DFT (PBE) predicts that ordered Hf0.5Zr0.5GeO4 (C222, No. 21) (in the HfZrMo2O8 lattice) has a calculated lowest direct band-gap energy E_dir of 2.291 eV.